* PdSi in Pnma, No. 62, hop of a host Pd atom into an adjacent Pd vacancy, 2.91 Å jump with fractional vector -0.01, -0.5, -0.38: r2SCAN (remark: not checked against measurements) activation barrier for the jump 1.59 eV
* W in Im-3m, No. 229, impurity-diffusion jump of one titanium atom into a neighboring tungsten vacancy, 2.74 Å jump with fractional vector 0.5, 0.5, 0.5: r2SCAN (remark: not checked against measurements) activation barrier for the jump 1.39 eV
* Nb in Im-3m, No. 229, impurity-diffusion jump of one hafnium atom into a neighboring niobium vacancy, 2.86 Å jump with fractional vector 0.5, 0.5, 0.5: RPBE (remark: not checked against measurements) activation barrier for the jump 0.45 eV
* Ni$_5$Al$_3$ in Cmmm, No. 65, hop of a host Al atom into an adjacent Al vacancy, 3.28 Å jump with fractional vector 0, -0.44, 0, from the 4j Al site to an equivalent one, with the a axis shorter than b: PBEsol (remark: not checked against measurements) activation barrier for the jump 3.09 eV
* IrSi in Pnma, No. 62, hop of a host Si atom into an adjacent Si vacancy, 2.71 Å jump with fractional vector -0.36, -0.5, -0.13: RPBE (remark: not checked against measurements; the crystal distorts easily, so it may depend on the cell; may depend on the cell's size) activation barrier for the jump 1.10 eV
* Al$_2$Ti in Cmmm, No. 65, hop of a host Ti atom into an adjacent Ti vacancy, 3.78 Å jump with fractional vector 0, -0.31, 0, with the a axis shorter than b: r2SCAN (remark: not checked against measurements; may depend on the cell's size; another atom leaves its site on the way) activation barrier for the jump 6.42 eV
* Ti$_5$Si$_3$ in P6$_3$/mcm, No. 193, hop of a host Ti atom into an adjacent Ti vacancy, 2.56 Å jump with fractional vector 0, 0, 0.5, from the 4d Ti site to an equivalent one: PBEsol (remark: not checked against measurements; not relaxed in its magnetic state) activation barrier for the jump 1.58 eV
* ScSi in Cmcm, No. 63, hop of a host Sc atom into an adjacent Sc vacancy, 3.49 Å jump with fractional vector -0.5, -0.22, -0.5: r2SCAN (remark: not checked against measurements) activation barrier for the jump 2.24 eV
* Ru in P63/mmc, jump of one solute Mo atom into a neighboring Ru vacancy, 2.64 Å jump with fractional vector 0.33, 0.67, 0.5: r2SCAN (remark: not checked against measurements) activation barrier for the jump 1.63 eV
* Rh in Fm-3m, jump of one solute Ru atom into a neighboring Rh vacancy, 2.69 Å jump with fractional vector 0, 0.5, 0.5: RPBE (remark: not checked against measurements; not relaxed in its magnetic state) activation barrier for the jump 2.06 eV
* Mo in Im-3m, jump of one solute Mg atom into a neighboring Mo vacancy, 2.73 Å jump with fractional vector 0.5, 0.5, 0.5: PBEsol (remark: not checked against measurements) activation barrier for the jump 0.60 eV
* CuAl in C2/m, No. 12, hop of a host Al atom into an adjacent Al vacancy, 2.85 Å jump with fractional vector 0.19, -0.5, 0.08, from the 4i Al site whose nearest neighbor is Cu at 2.43 Å to an equivalent one, cell with β = 125°: r2SCAN (remark: not checked against measurements) activation barrier for the jump 0.57 eV
* Cu in Fm-3m, No. 225, impurity-diffusion jump of one ruthenium atom into a neighboring copper vacancy, 2.53 Å jump with fractional vector 0, 0.5, 0.5: RPBE (remark: not checked against measurements; not relaxed in its magnetic state) activation barrier for the jump 1.01 eV
* Ag in Fm-3m, jump of one solute Mg atom into a neighboring Ag vacancy, 2.9 Å jump with fractional vector 0, 0.5, 0.5: PBEsol (remark: not checked against measurements) activation barrier for the jump 0.44 eV
* Mo$_5$Si$_3$ in I4/mcm, No. 140, hop of a host Si atom into an adjacent Si vacancy, 3.79 Å jump with fractional vector -0.17, -0.33, 0.25, from the 8h Si site to the 4a Si site: PBEsol (remark: not checked against measurements) activation barrier for the jump 5.71 eV, reverse migration barrier 5.05 eV
* Au in Fm-3m, jump of one solute Ge atom into a neighboring Au vacancy, 2.92 Å jump with fractional vector 0, 0.5, 0.5: RPBE (remark: not checked against measurements) activation barrier for the jump 0.21 eV
* Ni2Al3 in P-3m1, jump of one host Al atom into a neighboring Al vacancy, 2.88 Å jump with fractional vector 0.33, 0.67, -0.35, from the 1a Al site to the 2d Al site: PBEsol (remark: not checked against measurements) activation barrier for the jump 0.89 eV, reverse migration barrier 0.90 eV
* Ni3Si in Pm-3m, jump of one host Si atom into a neighboring Si vacancy, 3.46 Å jump with fractional vector 1, 0, 0: r2SCAN (remark: not checked against measurements; not relaxed in its magnetic state) activation barrier for the jump 2.98 eV
* Ir in Fm-3m, No. 225, impurity-diffusion jump of one rhodium atom into a neighboring iridium vacancy, 2.72 Å jump with fractional vector 0, 0.5, 0.5: r2SCAN (remark: not checked against measurements) activation barrier for the jump 2.19 eV
* Mo$_3$Al in Pm-3n, No. 223, hop of a host Al atom into an adjacent Al vacancy, 4.28 Å jump with fractional vector 0.5, 0.5, 0.5: r2SCAN (remark: not checked against measurements) activation barrier for the jump 7.89 eV
* Ta in Im-3m, No. 229, impurity-diffusion jump of one tin atom into a neighboring tantalum vacancy, 2.86 Å jump with fractional vector 0.5, 0.5, 0.5: r2SCAN (remark: not checked against measurements) activation barrier for the jump 0.79 eV
* Al$_3$Ta in I4/mmm, No. 139, hop of a host Ta atom into an adjacent Ta vacancy, 3.84 Å jump with fractional vector 0, -1, 0, D022 structure: RPBE (remark: not checked against measurements; another atom leaves its site on the way) activation barrier for the jump 7.08 eV
* Zr$_4$Al$_3$ in P6/mmm, No. 191, hop of a host Al atom into an adjacent Al vacancy, 2.72 Å jump with fractional vector 0.5, 0.5, 0: RPBE (remark: not checked against measurements) activation barrier for the jump 1.03 eV
* Ru2Si in Pnma, jump of one host Si atom into a neighboring Si vacancy, 3.47 Å jump with fractional vector -0.5, 0, -0.3: r2SCAN (remark: not checked against measurements) activation barrier for the jump 3.18 eV
* Al in Fm-3m, No. 225, impurity-diffusion jump of one silver atom into a neighboring aluminum vacancy, 2.83 Å jump with fractional vector 0, 0.5, 0.5: RPBE (remark: not checked against measurements) activation barrier for the jump 0.39 eV
* Al8Mo3 in C2/m, jump of one host Al atom into a neighboring Al vacancy, 2.71 Å jump with fractional vector 0.26, 0, -0.08, from the 4i Al site whose nearest neighbor is Al at 2.68 Å to an equivalent one, cell with β = 101°: r2SCAN (remark: not checked against measurements) activation barrier for the jump 0.56 eV
* Cu$_2$Al$_3$ in P-3m1, No. 164, hop of a host Cu atom into an adjacent Cu vacancy, 4.14 Å jump with fractional vector 0.33, 0.67, -0.68: RPBE (remark: not checked against measurements; the jump passes through an intermediate minimum) activation barrier for the jump 1.31 eV
* Al$_3$Ti in I4/mmm, No. 139, hop of a host Ti atom into an adjacent Ti vacancy, 3.83 Å jump with fractional vector 0, -1, 0, D022 structure: PBEsol (remark: not checked against measurements; another atom leaves its site on the way) activation barrier for the jump 5.68 eV
* Al3Ni in Pnma, jump of one host Ni atom into a neighboring Ni vacancy, 3.77 Å jump with fractional vector 0.5, 0, -0.39: PBEsol (remark: not checked against measurements; the jump passes through an intermediate minimum) activation barrier for the jump 2.93 eV